Computed values

According to HSE06 on r2SCAN geometries, a Zn atom (neighbours O at 1.96, 1.98, 2.02, 2.07 and 2.45 Å; nearest metal Ga at 2.93 Å; 2.88 Å from the defect) at interstitial H (charge 0; as H on metal; nearest metals Zn at 1.7 Å, In at 1.9 Å, In at 2.8 Å, Zn at 2.9 Å and Zn at 3.0 Å) in a-InGaZnO (In:Ga:Zn = 3:1:2) (remark: a learned potential made the glass; the structure isn't a minimum in HSE06; the isotropic part lacks core polarization; this form is never the stable one in HSE06) has an isotropic part of the ⁶⁷Zn hyperfine interaction of -11.1 MHz, a ⁶⁷Zn hyperfine principal value (smallest in magnitude) of -10.7 MHz, an intermediate-magnitude principal value of the ⁶⁷Zn hyperfine tensor of -11.1 MHz and a ⁶⁷Zn hyperfine coupling Azz (largest-magnitude principal value) of -11.6 MHz.
According to LAK on r2SCAN geometries, a Zn atom (neighbours O at 1.95, 1.98 and 2.04 Å; nearest metal Zn at 2.81 Å; 1.84 Å from the defect) with the most spin in its sphere at an O vacancy (charge +1; the missing O was bonded to 2 In and 2 Zn; nearest metals Zn at 1.8 Å, In at 2.1 Å, Zn at 2.2 Å, In at 2.9 Å and Zn at 3.0 Å) in amorphous In-Zn-O with In:Zn = 1:3 (remark: not checked against measurements; a learned potential made the glass; it may ionize in a larger cell; the isotropic part lacks core polarization; this form is never the stable one in HSE06) has an isotropic part of the ⁶⁷Zn hyperfine interaction of 307 MHz, a ⁶⁷Zn hyperfine principal value (smallest in magnitude) of 297 MHz, an intermediate-magnitude principal value of the ⁶⁷Zn hyperfine tensor of 298 MHz and a ⁶⁷Zn hyperfine coupling Azz (largest-magnitude principal value) of 325 MHz.
At the LAK on r2SCAN geometries level, a Zn atom (neighbours O at 1.96, 2.04, 2.13, 2.19 and 2.29 Å; nearest metal Zn at 2.77 Å; 4.29 Å from the defect) at interstitial H (charge 0; as H on metal; nearest metals Zn at 1.7 Å, Ga at 2.8 Å, Ga at 2.8 Å, Zn at 3.0 Å and Zn at 3.1 Å) in a-InGaZnO (In:Ga:Zn = 1:3:2) (remark: a learned potential made the glass; the structure isn't a minimum in HSE06; the isotropic part lacks core polarization; this form is never the stable one in HSE06) shows an isotropic part of the ⁶⁷Zn hyperfine interaction of -1.7 MHz, a ⁶⁷Zn hyperfine principal value (smallest in magnitude) of 0.8 MHz, an intermediate-magnitude principal value of the ⁶⁷Zn hyperfine tensor of -2.5 MHz and a ⁶⁷Zn hyperfine coupling Azz (largest-magnitude principal value) of -3.4 MHz.
At the LAK on r2SCAN geometries level, a Zn atom (neighbours O at 1.78, 1.79 and 2.34 Å; nearest metal In at 2.96 Å; 2.69 Å from the defect) at an O vacancy (charge +1; the missing O was bonded to 2 In and 1 Zn; nearest metals In at 2.0 Å, In at 2.5 Å, Zn at 2.7 Å, Ga at 3.3 Å and In at 3.6 Å) in amorphous InGaZnO4 of low density (4.75 g/cm³) (remark: not checked against measurements; a learned potential made the glass; the isotropic part lacks core polarization; this form is never the stable one in HSE06) shows an isotropic part of the ⁶⁷Zn hyperfine interaction of -41.9 MHz, a ⁶⁷Zn hyperfine principal value (smallest in magnitude) of -36.1 MHz, an intermediate-magnitude principal value of the ⁶⁷Zn hyperfine tensor of -40.0 MHz and a ⁶⁷Zn hyperfine coupling Azz (largest-magnitude principal value) of -49.6 MHz.
At the HSE06 on r2SCAN geometries level, a Zn atom (neighbours O at 1.92, 1.93 and 1.95 Å; nearest metal In at 2.92 Å; 2.06 Å from the defect) at an O vacancy (charge +1; the missing O was bonded to 1 In and 2 Zn; nearest metals In at 1.7 Å, Zn at 2.1 Å, Zn at 2.7 Å, In at 3.6 Å and In at 3.6 Å) in amorphous In-Zn oxide (In:Zn = 5:1) (remark: not checked against measurements; a learned potential made the glass; the isotropic part lacks core polarization; this form is never the stable one in HSE06) shows an isotropic part of the ⁶⁷Zn hyperfine interaction of 39.9 MHz, a ⁶⁷Zn hyperfine principal value (smallest in magnitude) of 31.5 MHz, an intermediate-magnitude principal value of the ⁶⁷Zn hyperfine tensor of 34.7 MHz and a ⁶⁷Zn hyperfine coupling Azz (largest-magnitude principal value) of 53.3 MHz.
At the r2SCAN level, a Zn atom (neighbours O at 1.91, 1.94, 1.98 and 2.15 Å; H at 1.98 Å; nearest metal Zn at 2.82 Å; 1.98 Å from the defect) at an O vacancy holding two H (charge +1; as two H on metals; the missing O was bonded to 1 In and 3 Zn; nearest metals Zn at 2.0 Å, Zn at 2.1 Å, In at 2.2 Å, Zn at 2.8 Å and Zn at 3.3 Å) in a-InGaZnO (In:Ga:Zn = 3:1:1) (remark: a learned potential made the glass; the structure isn't a minimum in HSE06; the isotropic part lacks core polarization; this form is never the stable one in HSE06) shows an isotropic part of the ⁶⁷Zn hyperfine interaction of -48.3 MHz, a ⁶⁷Zn hyperfine principal value (smallest in magnitude) of -38.8 MHz, an intermediate-magnitude principal value of the ⁶⁷Zn hyperfine tensor of -44.2 MHz and a ⁶⁷Zn hyperfine coupling Azz (largest-magnitude principal value) of -61.9 MHz.
At the r2SCAN level, a Zn atom (neighbours O at 1.88, 1.96 and 1.98 Å; nearest metal Zn at 2.74 Å; 2.07 Å from the defect) at an O vacancy (charge +1; the missing O was bonded to 1 Ga and 2 Zn; nearest metals Ga at 1.8 Å, Zn at 2.1 Å, Zn at 2.3 Å, Zn at 3.2 Å and Ga at 3.4 Å) in amorphous Ga-Zn-O with Ga:Zn = 1:2 (remark: not checked against measurements; a learned potential made the glass; it may ionize in a larger cell; the isotropic part lacks core polarization; this form is never the stable one in HSE06) shows an isotropic part of the ⁶⁷Zn hyperfine interaction of 92.0 MHz, a ⁶⁷Zn hyperfine principal value (smallest in magnitude) of 87.0 MHz, an intermediate-magnitude principal value of the ⁶⁷Zn hyperfine tensor of 88.0 MHz and a ⁶⁷Zn hyperfine coupling Azz (largest-magnitude principal value) of 101 MHz.
According to LAK on r2SCAN geometries, a Zn atom (neighbours O at 1.91, 1.96, 2.01 and 2.17 Å; nearest metal Zn at 2.94 Å; 3.06 Å from the defect) at interstitial H (charge 0; as H on metal; nearest metals Zn at 1.7 Å, Zn at 1.8 Å, Zn at 3.1 Å, Zn at 3.3 Å and Ga at 3.3 Å) in amorphous Ga-Zn oxide (Ga:Zn = 1:5) (remark: a learned potential made the glass; the structure isn't a minimum in HSE06; the isotropic part lacks core polarization; this form is never the stable one in HSE06) has an isotropic part of the ⁶⁷Zn hyperfine interaction of -5.7 MHz, a ⁶⁷Zn hyperfine principal value (smallest in magnitude) of -4.6 MHz, an intermediate-magnitude principal value of the ⁶⁷Zn hyperfine tensor of -6.0 MHz and a ⁶⁷Zn hyperfine coupling Azz (largest-magnitude principal value) of -6.6 MHz.
According to HSE06 on r2SCAN geometries, a Zn atom (neighbours O at 1.93, 1.95, 1.98 and 2.36 Å; H at 1.78 Å; nearest metal Zn at 2.69 Å; 1.78 Å from the defect) at interstitial H (charge 0; as H on metal; nearest metals Zn at 1.7 Å, Zn at 1.8 Å, Zn at 2.1 Å, Zn at 3.5 Å and Ga at 3.5 Å) in a-InGaZnO (In:Ga:Zn = 2:1:3) (remark: a learned potential made the glass; the structure isn't a minimum in HSE06; the isotropic part lacks core polarization; this form is never the stable one in HSE06) has an isotropic part of the ⁶⁷Zn hyperfine interaction of -51.3 MHz, a ⁶⁷Zn hyperfine principal value (smallest in magnitude) of -40.6 MHz, an intermediate-magnitude principal value of the ⁶⁷Zn hyperfine tensor of -51.8 MHz and a ⁶⁷Zn hyperfine coupling Azz (largest-magnitude principal value) of -61.5 MHz.
At the LAK on r2SCAN geometries level, a Zn atom (neighbours O at 1.97, 1.98, 1.98 and 2.01 Å; H at 1.72 Å; nearest metal Zn at 2.80 Å; 1.72 Å from the defect) at interstitial H (charge 0; as H on metal; nearest metals Zn at 1.7 Å, In at 2.3 Å, Zn at 2.4 Å, Zn at 2.6 Å and In at 3.2 Å) in amorphous In-Zn-O with In:Zn = 2:1 (remark: a learned potential made the glass; the structure isn't a minimum in HSE06; the isotropic part lacks core polarization; this form is never the stable one in HSE06) shows an isotropic part of the ⁶⁷Zn hyperfine interaction of -64.3 MHz, a ⁶⁷Zn hyperfine principal value (smallest in magnitude) of -40.5 MHz, an intermediate-magnitude principal value of the ⁶⁷Zn hyperfine tensor of -68.4 MHz and a ⁶⁷Zn hyperfine coupling Azz (largest-magnitude principal value) of -84.0 MHz.
At the LAK on r2SCAN geometries level, a Zn atom (neighbours O at 1.92, 2.00, 2.08 and 2.20 Å; H at 1.87 Å; nearest metal Zn at 2.60 Å; 1.87 Å from the defect) at an O vacancy holding one H (charge 0; as H on metal; the missing O was bonded to 2 In and 2 Zn; nearest metals Zn at 1.9 Å, Zn at 2.1 Å, In at 2.1 Å, In at 2.3 Å and In at 3.7 Å) in a-InGaZnO (In:Ga:Zn = 5:1:6) (remark: not checked against measurements; a learned potential made the glass; the isotropic part lacks core polarization; this form is never the stable one in HSE06) shows an isotropic part of the ⁶⁷Zn hyperfine interaction of 22.3 MHz, a ⁶⁷Zn hyperfine principal value (smallest in magnitude) of 16.4 MHz, an intermediate-magnitude principal value of the ⁶⁷Zn hyperfine tensor of 21.4 MHz and a ⁶⁷Zn hyperfine coupling Azz (largest-magnitude principal value) of 29.1 MHz.
At the HSE06 on r2SCAN geometries level, a Zn atom (neighbours O at 1.93, 1.93 and 2.04 Å; nearest metal Zn at 2.95 Å; 1.99 Å from the defect) at an O vacancy (charge +1; the missing O was bonded to 2 In and 2 Zn; nearest metals In at 1.7 Å, Zn at 2.0 Å, Zn at 2.3 Å, Ga at 3.0 Å and In at 3.1 Å) in amorphous In-Ga-Zn oxide (In:Ga:Zn = 1:1:4) (remark: not checked against measurements; a learned potential made the glass; the isotropic part lacks core polarization; this form is never the stable one in HSE06) shows an isotropic part of the ⁶⁷Zn hyperfine interaction of 70.3 MHz, a ⁶⁷Zn hyperfine principal value (smallest in magnitude) of 63.9 MHz, an intermediate-magnitude principal value of the ⁶⁷Zn hyperfine tensor of 65.1 MHz and a ⁶⁷Zn hyperfine coupling Azz (largest-magnitude principal value) of 81.8 MHz.